Mn impurity at the Σ7 (321)[1̄11] symmetric tilt grain boundary of face-centered cubic Ir, most compressed Ir substitutional site, solute coverage 1/0.83 nm⁻² / r²SCAN (remark: this method missed its lab check) / segregation energy relative to a substitutional site in bulk Ir (negative = favorable segregation) 0.06 eV
S-doped Ir(111)/bcc Ta(110) coincidence interface, one impurity atom per 0.77 nm² at the lowest-energy interstitial site, commensurate at 6:5 surface unit cells, relative rotation 19.5°, Ta slab under 0.8% and -1.3% strain / r²SCAN (remark: not checked against measurements; an idealized interface, with no sites tried inside the Ta) / segregation energy relative to a substitutional site in bulk Ir (negative = favorable segregation) -1.58 eV